First-principles data

We ran r2SCAN on the substitutional Mo-Cl pair (both on Cu sites) in Cu (Fm-3m) (108-site supercell, 4.56 Å apart, on lattice sites 4.37 Å apart, sharing 2 host neighbours) and found that its shortest Cl-Cu distance is 2.49 Å and its displacement of Cl off the lattice site is 0.18 Å.